With r2SCAN meta-GGA, we obtain for Au$_2$YLiP$_2$ (P$\bar{3}$m1) a formation energy of -0.82 eV per atom.
Calculations on YNaGeSe$_4$ (P2$_1$) with r2SCAN meta-GGA yield a volume of 27.8 Å³ per atom.